DFT results

Formula, Space group, Functional, Result
BaZn2V2O8, P-3, r2SCAN, ⟨q_Bader⟩(Ba) 1.71 e; ⟨q_Bader⟩(Zn) 1.39 e; ⟨q_Bader⟩(V) 2.27 e; ⟨q_Bader⟩(O) -1.13 e
SrLa7Cu4Sn4O24, Pm, r2SCAN, ⟨q_Bader⟩(Sr) 1.62 e; ⟨q_Bader⟩(La) 2.16 e; ⟨q_Bader⟩(Cu) 1.21 e; ⟨q_Bader⟩(Sn) 2.55 e; ⟨q_Bader⟩(O) -1.33 e
Nb6SI9, P-1, r2SCAN+rVV10, ⟨q_Bader⟩(Nb) 0.99 e; ⟨q_Bader⟩(S) -1.38 e; ⟨q_Bader⟩(I) -0.51 e
KTlPaCl6, P-31c, r2SCAN+rVV10, ⟨q_Bader⟩(K) 0.87 e; ⟨q_Bader⟩(Tl) 0.80 e; ⟨q_Bader⟩(Pa) 2.49 e; ⟨q_Bader⟩(Cl) -0.69 e
V2Ni3Pt, Pmm2, r2SCAN, ⟨q_Bader⟩(V) 1.10 e; ⟨q_Bader⟩(Ni) -0.40 e; ⟨q_Bader⟩(Pt) -0.99 e
CaIr4In2Sn4, I-42m, r2SCAN, ⟨q_Bader⟩(Ca) 1.44 e; ⟨q_Bader⟩(Ir) -1.21 e; ⟨q_Bader⟩(In) 0.61 e; ⟨q_Bader⟩(Sn) 0.54 e
NbV2W, Fm-3m, r2SCAN, ⟨q_Bader⟩(Nb) 0.27 e; ⟨q_Bader⟩(V) 0.51 e; ⟨q_Bader⟩(W) -1.28 e
La2CuMnS5, Cmc2_1, r2SCAN, ⟨q_Bader⟩(La) 1.92 e; ⟨q_Bader⟩(Cu) 0.57 e; ⟨q_Bader⟩(Mn) 1.31 e; ⟨q_Bader⟩(S) -1.14 e
HgAsS2, C2, r2SCAN+rVV10, ⟨q_Bader⟩(Hg) 0.58 e; ⟨q_Bader⟩(As) 0.58 e; ⟨q_Bader⟩(S) -0.58 e
Hf3Ti2Ga3, P6_3/mcm, r2SCAN, ⟨q_Bader⟩(Hf) 1.08 e; ⟨q_Bader⟩(Ti) 1.09 e; ⟨q_Bader⟩(Ga) -1.80 e
Y3Au7Si4, C2/m, r2SCAN, ⟨q_Bader⟩(Y) 1.80 e; ⟨q_Bader⟩(Au) -0.87 e; ⟨q_Bader⟩(Si) 0.17 e
Y3RhCu3, C2/m, r2SCAN, ⟨q_Bader⟩(Y) 1.57 e; ⟨q_Bader⟩(Rh) -1.47 e; ⟨q_Bader⟩(Cu) -1.08 e
CaMg2Cu2Sn2, R-3m, r2SCAN, ⟨q_Bader⟩(Ca) 1.41 e; ⟨q_Bader⟩(Mg) 1.52 e; ⟨q_Bader⟩(Cu) -0.70 e; ⟨q_Bader⟩(Sn) -1.52 e
LaYRu, I4mm, r2SCAN+rVV10, ⟨q_Bader⟩(La) 0.84 e; ⟨q_Bader⟩(Y) 1.07 e; ⟨q_Bader⟩(Ru) -1.91 e
MgZrCu3, Cmcm, r2SCAN, ⟨q_Bader⟩(Mg) 1.48 e; ⟨q_Bader⟩(Zr) 1.35 e; ⟨q_Bader⟩(Cu) -0.94 e
Pb8O3(B2O5)(BO3)2, Aea2, r2SCAN, ⟨q_Bader⟩(Pb) 1.35 e; ⟨q_Bader⟩(B) 2.39 e; ⟨q_Bader⟩(O) -1.45 e
AgInTe2, Pna2_1, r2SCAN+rVV10, ⟨q_Bader⟩(Ag) 0.15 e; ⟨q_Bader⟩(In) 0.84 e; ⟨q_Bader⟩(Te) -0.49 e
NaBa2ReO6, Fm-3m, r2SCAN, ⟨q_Bader⟩(Na) 0.87 e; ⟨q_Bader⟩(Ba) 1.63 e; ⟨q_Bader⟩(Re) 3.10 e; ⟨q_Bader⟩(O) -1.21 e
La8Ge5Te, I-4, r2SCAN, ⟨q_Bader⟩(La) 1.35 e; ⟨q_Bader⟩(Ge) -1.88 e; ⟨q_Bader⟩(Te) -1.42 e
Y2InCl7, Pnma, r2SCAN+rVV10, ⟨q_Bader⟩(Y) 2.18 e; ⟨q_Bader⟩(In) 0.86 e; ⟨q_Bader⟩(Cl) -0.75 e
Y3Pt5, Cmcm, r2SCAN, ⟨q_Bader⟩(Y) 1.81 e; ⟨q_Bader⟩(Pt) -1.09 e
SrAu5Al3, Cmcm, r2SCAN, ⟨q_Bader⟩(Sr) 1.48 e; ⟨q_Bader⟩(Au) -1.40 e; ⟨q_Bader⟩(Al) 1.83 e
LaRhAuGe2, P4/nmm, r2SCAN, ⟨q_Bader⟩(La) 1.62 e; ⟨q_Bader⟩(Rh) -0.92 e; ⟨q_Bader⟩(Au) -0.69 e; ⟨q_Bader⟩(Ge) -0.01 e
MnNiRhSn, F-43m, r2SCAN, ⟨q_Bader⟩(Mn) 0.77 e; ⟨q_Bader⟩(Ni) -0.28 e; ⟨q_Bader⟩(Rh) -0.95 e; ⟨q_Bader⟩(Sn) 0.45 e